First-principles data

[HSE06] tetragonal PdBaGe₃ in I4mm, No. 107: calculated electronic band gap = 0.00 eV